Simulation summary

one additional O atom incorporated in an amorphous Ta39Al14N47 matrix, averaged over cells, excluding ZPE
functional: PBEsol on rescaled r²SCAN geometries
remark: not checked against measurements; a most stable site has a host atom moved to another place, and a lower one may have been missed; the glass itself settled at a site, which makes this unsure; a learned potential made the glass
solution energy at the most stable site (per atom, from triplet O2 gas): -4.47 eV